Simulation summary

We ran r2SCAN+rVV10//rev-vdW-DF2 on SiHI₃ surface species on an WSi₂(112) slab (tetragonal, Si-terminated) (remark: the same calculation in rev-vdW-DF2 missed its lab check; a pose with a barely broken bond is lower; some starts fell apart, so it may be short-lived) and found that its surface binding energy of the adsorbate, E_b (negative if bound) is -0.73 eV and its formation energy referenced to gas-phase HI, SiH₄ and H₂ is -2.83 eV.

We ran r2SCAN+rVV10 on an inhibitor layer of butanoic acid (bound by nPrCOOH + OH* → C4H7O2* + H2O) on amorphous HfO2 with 6.7 OH per nm² (1.19 nm² cell) (remark: this method missed its lab check on layers' densities and losses; one patch of a glass that a learned potential made) and found that its saturation coverage, until sites run out or further molecules gain over 1.0 eV less than the first is 5.0 molecules per nm².